Calculated properties

With r2SCAN meta-GGA, we obtain for the Zr<sub>6</sub>Ti<sub>2</sub>Re (203) surface [C2/m] a surface formation energy of 1.80 J/m^2. With r2SCAN meta-GGA, we obtain for the BaLa<sub>2</sub>Si<sub>2</sub>S<sub>2</sub> (10-14) surface [R-3m] a surface formation energy of 0.59 J/m^2. Calculations on the GaGeP (01-18) surface [P3m1] with r2SCAN meta-GGA (remark: may be polar) yield a surface formation energy of 0.99 J/m^2. With r2SCAN+rVV10, we obtain for the (10-14) surface of Bi4NiTe3 [R3m] (no spin) a surface formation energy of 0.39 J/m^2. Calculations on the cinnabar mercuric telluride (11-20) surface with r2SCAN meta-GGA yield a surface formation energy of 0.16 J/m^2. Calculations on the LiPdGa<sub>2</sub> (331) surface [Fm-3m] with r2SCAN meta-GGA (remark: perhaps lowered by a distortion) yield a surface formation energy of 0.82 J/m^2. Calculations on the Cs<sub>2</sub>TlP<sub>7</sub> (100) surface [Cm] with r2SCAN+rVV10 yield a surface formation energy of 0.27 J/m^2. Calculations on the (20-1) surface of Hf2IrAl3 [P21/m] with r2SCAN meta-GGA yield a surface formation energy of 1.84 J/m^2. Calculations on the SmAcBe<sub>2</sub>O<sub>5</sub> (20-1) surface [C2] (alternative termination) with r2SCAN meta-GGA (remark: may be polar) yield a surface formation energy of 1.74 J/m^2. With r2SCAN meta-GGA, we obtain for the Ta<sub>2</sub>NiBe<sub>3</sub> (11-20) surface [R-3m] a surface formation energy of 2.90 J/m^2. With r2SCAN meta-GGA, we obtain for the Zr<sub>2</sub>Co<sub>6</sub>B (111) surface [Fm-3m] a surface formation energy of 2.44 J/m^2. Calculations on the VTc<sub>4</sub>Si<sub>3</sub> (211) surface [I4/mcm] with r2SCAN meta-GGA yield a surface formation energy of 2.34 J/m^2. Calculations on the Li<sub>2</sub>In<sub>4</sub>AlAs<sub>3</sub>Se<sub>4</sub> (010) surface [C2] with r2SCAN+rVV10 yield a surface formation energy of 0.49 J/m^2. With r2SCAN meta-GGA, we obtain for the (210) surface of HfZrSb [Pnma] a surface formation energy of 1.40 J/m^2. Calculations on the nitrogen(III) fluoride (221) surface [P2<sub>1</sub>3] with r2SCAN+rVV10 yield a surface formation energy of 0.07 J/m^2. With r2SCAN meta-GGA, we obtain for the Mg<sub>4</sub>B<sub>6</sub>O<sub>12</sub>S (411) surface [I-43m] a surface formation energy of 1.34 J/m^2.